r2SCAN+rVV10//rev-vdW-DF2 run on reaction Rh(acac)(cod)* → Rh(CH3C(O)CHC(CH2)O)(cod)* + H* on Rh(111) precovered with 11.4 Al per nm², 1.57 nm² cell, acac: acetylacetonate, cod: 1,5-cyclooctadiene (remark: the same calculation in rev-vdW-DF2 missed its lab check on clean surfaces' barriers; the layer has a lower arrangement that the search missed; the surface itself rearranges; the search may have missed a lower arrangement of the layer; the slab's lower magnetic state isn't used) finished: energy of the transition state relative to the gas-phase reactant = -3.21 eV
r2SCAN+rVV10//rev-vdW-DF2 run on Si₃H₈* → SiH₃SiH₂* + SiH₃* on C54-TiSi₂(111) (Si-terminated) with 4.4 CH₃CH(CH₃)O/nm² preadsorbed, lateral cell area: 1.36 nm² (remark: the same calculation in rev-vdW-DF2 missed its lab check on clean surfaces' barriers; the layer has a lower arrangement that the search missed; the saddle has no imaginary mode on a rigid slab; the surface itself rearranges; counts from the reactant's rearranged layer; the top may be too high, as its layer is in a higher form than the reactant's; the search may have missed a lower arrangement of the layer) finished: energy of the transition state relative to the gas-phase reactant = 1.92 eV
rev-vdW-DF2 run on reaction Ru(EtCp)(dmpd)* → Ru(dmpd)* + (EtCp)* on Ru(10-15) precovered with 5.9 NH per nm², 1.69 nm² cell, dmpd: 2,4-dimethylpentadienyl (remark: this method missed its lab check on clean surfaces' barriers; the barrier may be far too high, as the path may not begin at the reactant's lowest pose; the saddle has no imaginary mode on a rigid slab; the layer rearranges into a higher form than its reference, and a lower one may exist; the search may have missed a lower arrangement of the layer) finished: energy of the transition state relative to the gas-phase reactant = -1.63 eV
optB88-vdW//rev-vdW-DF2 run on reaction Mo((CH3)3CN)2(N(CH3)2)2* → Mo((CH3)3CN)2(CH3NCH2)(N(CH3)2)* + H* on Mo(321) precovered with 1.8 (CH3)3CN per nm², lateral cell area: 1.67 nm² (remark: the same calculation in rev-vdW-DF2 missed its lab check on clean surfaces' barriers) finished: energy of the transition state relative to the gas-phase reactant = -3.13 eV
r2SCAN+rVV10//rev-vdW-DF2 run on N₂O* → N₂* + O* on acac-precovered Ir(111) (3.1 acac/nm²), 1.61 nm² cell, acac: acetylacetonate (remark: the same calculation in rev-vdW-DF2 missed its lab check on clean surfaces' barriers; the layer has a lower arrangement that the search missed; the search may have missed a lower arrangement of the layer) finished: energy of the transition state relative to the gas-phase reactant = -1.05 eV
rev-vdW-DF2 run on bond scission in TaI₅* yielding TaI₄* + I* on Si-terminated TaSi₂(10-12) after adsorption of an additional 11.8 Si atoms nm⁻², lateral cell area: 1.53 nm² (remark: this method missed its lab check on clean surfaces' barriers; the saddle has no imaginary mode on a rigid slab) finished: energy of the transition state relative to the gas-phase reactant = -2.11 eV
optB88-vdW//rev-vdW-DF2 run on SiI₃CH₃* → CH₃* + SiI₃* on HfSi(210) (Si-term., b < c < a) (remark: the same calculation in rev-vdW-DF2 missed its lab check; it probably has a faster way to split; only an estimate, as no saddle converged) finished: energy of the transition state relative to the gas-phase reactant = -1.73 eV
r2SCAN+rVV10//rev-vdW-DF2 run on MoO₂Br₂* dissociation into MoOBr₂* and O* on Si-terminated Mo₃Si(110) with 17.7 preadsorbed Mo atoms per nm², lateral cell area: 1.35 nm² (remark: the same calculation in rev-vdW-DF2 missed its lab check on clean surfaces' barriers; the barrier may be too high, as the path starts above the reactants' lowest state) finished: energy of the transition state relative to the gas-phase reactant = -7.82 eV
r2SCAN+rVV10//rev-vdW-DF2 run on reaction Co(CH₂CHCH₂)(CO)₃* → Co(CH₂CHCH₂)(CO)₂* + CO* on the Co/Si termination of CoSi(100) precovered by H at 15.4 per nm², lateral cell area: 1.56 nm² (remark: the same calculation in rev-vdW-DF2 missed its lab check on clean surfaces' barriers; the slab's lower magnetic state isn't used) finished: energy of the transition state relative to the gas-phase reactant = -0.49 eV
RPBE//rev-vdW-DF2 run on the reaction SiH2I2* → SiH2I* + I* on Si-terminated CoSi2(111) precovered with 3.4 acac per nm², 1.49 nm² cell, acac: acetylacetonate (remark: the layer has a lower arrangement that the search missed; the surface itself rearranges; counts from the reactant's rearranged layer; the top may be too high, as its layer is in a higher form than the reactant's; the barrier may be too low, as DFT didn't follow the whole path; a lower path may have been missed) finished: energy of the transition state relative to the gas-phase reactant = 2.86 eV
rev-vdW-DF2 run on SiBr₃N(CH₃)₂* dissociating to N(CH₃)₂* + SiBr₃* on Mo/Si-terminated tetragonal MoSi₂ (110) (remark: this method missed its lab check; only an estimate, as no saddle converged) finished: energy of the transition state relative to the gas-phase reactant = -1.28 eV
rev-vdW-DF2 run on reaction NiCp(NO)* → Ni(NO)* + (Cp)* on Ni-terminated δ-Ni2Si(100) (axes b < a < c) precovered with 2.9 N(CH3)2 per nm², lateral cell area: 1.05 nm² (remark: this method missed its lab check on clean surfaces' barriers; the barrier may be too high, as the path starts above the reactants' lowest state; the layer rearranges into a higher form than its reference, and a lower one may exist; a lower path, on which other bonds change too, may exist) finished: energy of the transition state relative to the gas-phase reactant = -0.79 eV, energy of the transition state less that on the clean surface, both relative to the gas = 1.06 eV
RPBE//rev-vdW-DF2 run on SiH₂I₂* → SiH₂I* + I* step on Si-terminated NbSi₂(10-12) at a CH₃O precoverage of 7.8 nm⁻², lateral cell area: 1.53 nm² (remark: the saddle has no imaginary mode on a rigid slab; the surface itself rearranges; the layer rearranges into a higher form than its reference, and a lower one may exist; any barrier to entering the layer is left out) finished: energy of the transition state relative to the gas-phase reactant = 5.11 eV
RPBE//rev-vdW-DF2 run on the reaction Ni(CO)4* → Ni(CO)3* + CO* on Al/Ni-terminated NiAl(110) precovered with 10.7 H per nm², 0.94 nm² cell (remark: the saddle has no imaginary mode on a rigid slab; the layer rearranges into a higher form than its reference, and a lower one may exist; any barrier to entering the layer is left out) finished: energy of the transition state relative to the gas-phase reactant = 1.13 eV